[DFT (PBE)] Mo3B2 (P4/mbm), neutral Mo vacancy (12-fold site), 30-atom cell: mean radial shift ⟨Δr⟩ of the defect's first neighbours (negative if inward) = -0.040 Å, maximum host-atom displacement = 0.066 Å
[DFT (PBE)] hexagonal TiMo₃N₄ (P-6m2, #187), neutral molybdenum vacancy (site 2 of 2), 32-atom supercell: mean radial shift ⟨Δr⟩ of the defect's first neighbours (negative if inward) = 0.041 Å, maximum host-atom displacement = 0.140 Å
[DFT (PBE)] BaTiTe2H2 (Pmm2), neutral H vacancy (1-fold site), under +0.75% of biaxial strain in the (100) plane (on the ordered crystal's own axes), 24-atom cell: mean radial shift ⟨Δr⟩ of the defect's first neighbours (negative if inward) = 0.151 Å, maximum host-atom displacement = 0.151 Å
[DFT (PBEsol)] SiC3 (R3m), neutral C vacancy (next to 3 C and 1 Si), under -0.75% of biaxial strain in the (0001) plane ({111} on the underlying cubic axes), 28-atom cell: mean radial shift ⟨Δr⟩ of the defect's first neighbours (negative if inward) = 0.099 Å, maximum host-atom displacement = 0.377 Å